| Crystal | Symmetry | System | Method | Remark | Result |
|---|---|---|---|---|---|
| beta-GaSe | P63/mmc | sheet, 4 layers | PBE+D3(BJ) | - | mean NN distance 2.467 Å; geometric thickness (center to center of the outermost atoms) 28.76 Å; average interlayer spacing 7.978 Å |
| MgBi₂TiS₆ | R3 | substitutional Zn on the Bi site (site 2 of 2), 1 in 6 | LDA | - | computed max. energy gap near EF 0.731 eV; computed energy gap between occupied and unoccupied states 0.000 eV |
| Al2InGaO6 | R3 | neutral In-on-Al antisite (site 1 of 2), 40-atom cell, from the pure elements | LDA | doubtful: it includes the strain energy of another functional's geometry | formation enthalpy 4.94 eV |
| Co2NiCu2 | Immm | (001) surface, 12.4 Å film | r²SCAN | - | mean density of states in a window of roughly ±0.2 eV centred on EF 0.878 states/eV per atom; spin polarization near EF -62.36 %; largest local magnetic moment (spin contribution) 2.046 Bohr magnetons |